The (001) surface of Ag3Te2 (P-421m) (10.2 Å film) was studied in DFT-r2SCAN, where its mean distance to the nearest neighbour equals 2.794 Å, its distance between the film's outermost nuclei equals 8.263 Å and its shortest distance between two atoms equals 2.749 Å.